compound, system, functional, remark, initial-state Ga 1s core-level binding energy shift relative to the Ga average in the defect-free film [eV], change in the atom's initial-state Ga 1s binding energy on introducing the defect [eV]
amorphous InGaZnO₄ (a-InGaZnO₄), "Ga atom (bonded to 4 O; 3.87 Å from the defect) at an O vacancy (charge 0; the missing O was bonded to 1 In and 3 Zn; nearest metals In at 1.5 Å, Zn at 2.0 Å, Zn at 2.1 Å, Zn at 2.2 Å and Ga at 3.9 Å)", DFT-r2SCAN, not checked against measurements; a learned potential made the glass; with the core hole its sign may differ, 0.41, 0.28